MgZn3Ge4As8 in P1 by rev-vdW-DF2 (remark: doubtful: it includes the strain energy of another functional's geometry) → mixing energy relative to ZnGeAs2 and MgGeAs2 in the Pna21 structure 5.088 meV per atom